{"formula": "orthorhombic Rb₂CoNi₂S₄", "sg": "Fmmm", "case": "neutral interstitial hydrogen atom, 36-atom supercell", "xc": "AM05", "net spin moment of the cell [μB]": 3, "largest spin moment on one atom [μB]": 0.882}
{"formula": "monoclinic Co₃Pt₂Cu₇", "sg": "P2/m", "xc": "EAM (force field)", "volume [Å³/atom]": 11.7}
{"formula": "cubic CaPbF₆", "sg": "Fm3̄m", "case": "vanadium-for-lead substitution, 1 of 4 replaced", "xc": "r2SCAN+rVV10", "remark": "doubtful: the run may have ended in a false, metastable or unconverged electronic or spin state", "substitution energy [eV]": -4.57}
{"formula": "trigonal TiTaW", "sg": "P3m1", "case": "hafnium-for-tantalum substitution, 1 of 9 replaced", "xc": "DFT (r2SCAN)", "substitution energy [eV]": 0.51}